When an O atom (bonded to 1 Ga and 2 Zn; 3.83 Å from the defect) at interstitial H (charge -1; as H on metal; nearest metals Ga at 1.6 Å, Ga at 3.3 Å, Zn at 3.5 Å, Zn at 3.5 Å and Ga at 3.6 Å) in underdense amorphous InGaZnO₄ of density 4.75 g/cm³ is calculated with LAK on r2SCAN geometries (remark: such values missed their lab check; a learned potential made the glass; usually not the lowest form at this charge; includes a lasting rearrangement of the glass), the ¹⁷O quadrupolar coupling constant C_Q is 4.37 MHz. We ran r2SCAN-D4//ωB97X-D3(BJ) on the gas-phase dissociative electron attachment e⁻ + SiMe(OMe)3 → SiMe(OMe)2 + OCH3⁻ (remark: not checked against measurements) and found that its thermochemical threshold at 0 K is 3.51 eV. When gaseous Htriaz (name: 1,3-diisopropyltriazene) is calculated with PBE0-D3(BJ)//ωB97X-D3(BJ), the IP_vert is 8.37 eV. When the Ga_{C} defect in cubic diamond (carbon) (charge state -1, free-carrier scattering neglected) is calculated with r2SCAN + T-matrix and Boltzmann transport (remark: this method missed its lab check on dopants that give free carriers), the k_L (300 K, defect conc. 1e17 cm⁻³) is 2320 W/m·K, the lattice thermal conductivity (LTC) with 1 × 10^18 defects/cm^3 at T = 300 K is 2160 W/m·K, the phonon thermal conductivity at 300 K and a defect density of 1 × 10¹⁹ cm⁻³ is 1510 W/m·K and the phononic thermal conductivity at 300 K with 1 × 10²⁰ defects per cubic centimeter is 572 W/m·K. We ran detailed balance with unit sticking on r2SCAN+rVV10//rev-vdW-DF2 on Co(CO)₄ surface species on a CoSi₂(111) slab with silicon termination (remark: the same calculation in rev-vdW-DF2 missed its lab check on binding energies) and found that its log10 k_des(200 °C) in s⁻¹ is -2.1, its log10 k_des(300 °C) in s⁻¹ is 1.6 and its log10 k_des(400 °C) in s⁻¹ is 4.2. We ran HSE06-D3(BJ)//r2SCAN+rVV10 on a full inhibitor layer of pivalic acid (bound by tBuCOOH + NH2* → C5H9O2* + NH3) on NH₂/NH-terminated amorphous Si₃N₄ (4.3 NH₂/nm², 4.3 NH/nm²) (in-plane cell area 1.16 nm², areal density of 3.4 molecules/nm²) (remark: r2SCAN+rVV10 missed its lab check on layers' densities and losses; one patch of a glass that a learned potential made; the slab has a lower form) and found that its average energy change of the reaction per molecule is -0.61 eV and its reaction energy for reinstating the most weakly bound molecule in the layer is -0.30 eV. We ran r2SCAN+rVV10 on SiCl4 adsorbed on fluorinated hexagonal La2O3(0001), with 15.0 F per nm² (coverage 0.83 per nm², intact) (remark: one of several forms of this termination; the surface is metastable, as it has a lower form) and found that its min. d(Cl–La), adsorbate Cl to surface La is 3.33 Å and its largest adsorption-induced change in Si-Cl bond length is 0.020 Å. We ran RPBE//r2SCAN+rVV10 on the reaction Hf* + 4 F* + 3 HBr(g) → Hf vacancy + HfFBr3(g) + 3 HF(g) at a top Hf atom (originally bonded to 5 F and 1 O) on F-covered amorphous HfO₂ (6.7 F atoms/nm²) (1.19 nm² supercell) (remark: r2SCAN+rVV10 missed its lab check on which materials etch; one patch of a glass that a learned potential made; the surface is metastable, as it has a lower form) and found that its overall reaction energy per atom removed is 2.20 eV. We ran ωB97M-V/SMD//B3LYP-D4 with 12 explicit outer waters on aqueous [Zr(H2PO2)(OH)3(H2O)2] (octahedral, singlet, ligand bound by 1 O; ligand, in any protonation state: hypophosphite) and found that its intrinsic atomic orbital charge summed over the explicit outer waters is -0.01 e. When a Zn atom (bonded to 4 O; 2.88 Å from the defect) at an O vacancy holding two H (charge 0; as two H on metals; the missing O was bonded to 1 In, 1 Ga and 2 Zn; nearest metals Zn at 2.0 Å, Zn at 2.0 Å, Ga at 2.5 Å, In at 2.8 Å and Zn at 3.1 Å) in amorphous 2:1:2 indium-gallium-zinc oxide is calculated with r2SCAN (remark: not checked against measurements; a learned potential made the glass; includes a lasting rearrangement of the glass; with the core hole its sign may differ), the initial-state zinc 1s core-electron binding energy minus its mean value in the film without defects is -0.24 eV and the ΔE_B(Zn 1s, initial state) with respect to the same site in the defect-free cell is -0.18 eV. When the gas-phase reaction AlHI2 → AlI2 + H is calculated with RPBE//PBE0-D3(BJ) (remark: not checked against measurements), the heat of reaction, ΔH, at 298 K is 300.6 kJ mol⁻¹. We ran PBEsol ΔSCF on r2SCAN+rVV10 geometries on a W atom (bonded to 6 C) of intact adsorbed W(CO)6 on bare (010) surface of NiSi (space group Pnma, b < a and b < c) (adsorbed at a surface density of 0.89 × 10¹⁴ per cm²) (remark: its lab check passed, but had no case like this; the thin slab distorts; the surface is metastable, as it has a lower form; its calibration, in a metal, may not carry over; a bond of the surface opens; less sure for a transition metal in a compound) and found that its E_B(W 4f7/2) (E_F = 0, calibrated to one experimental line) is 31.20 eV.